Simulation summary

When K2PtCl4F2 (I4/mmm, No. 139) is calculated with r2SCAN, the energy spacing of the two uppermost valence bands is 0.00 eV.